GaN (space group P63mc), Y on Ga's site at the threading edge (a-type) dislocation, Burgers vector 1/3⟨11-20⟩, line along [0001], glide plane (1-100), core structure: 8 ring, one defect per 10.4 Å of line by r2SCAN meta-GGA → nearest-neighbour distance of Y in the bulk, charge state 0 2.18 Å, Löwdin charge of Y in the bulk, charge state 0 1.07 e, ΔV_rel (bulk, q = 0) 11.4 Å3
an extra Y atom in hydrogenated amorphous silicon carbide (SiC:H) with 42% H, charge +1, mean over cells' lowest sites by r2SCAN meta-GGA (remark: this method missed its lab check; the glass is a bond-switching model) → NN distance around Y 2.03 Å
an extra Y atom in hydrogenated amorphous silicon carbonitride (SiCN:H) with 21% H, charge +3, mean over cells' lowest sites by r2SCAN meta-GGA (remark: this method missed its lab check; the glass is a bond-switching model; the guest binds to a flaw of the glass in some cells) → NN distance around Y 2.21 Å